{"compound": "the aqueous cleavage of the Si-F bond of SiH2(SiH3)-F (a cluster model of silicon after a halogen's etch) by water", "system": "3 further explicit waters, in pure water, associative path", "method": "LC-ωPBE-D3(BJ)/SMD//B3LYP-D4", "remark": "this method missed its lab check", "reactant-complex free energy at 25 °C, referenced to the free reactants [kJ mol⁻¹]": 18.9, "Gibbs free energy at 25 °C of adduct intermediate Int1 referenced to the infinitely separated reactants [kJ mol⁻¹]": 16.5, "Gibbs energy ΔG of the 2nd intermediate (addition complex) relative to the infinitely separated reactants at 25 °C [kJ mol⁻¹]": 62.0, "G(product complex) − G(separated reactants) at 25 °C [kJ mol⁻¹]": 26.5}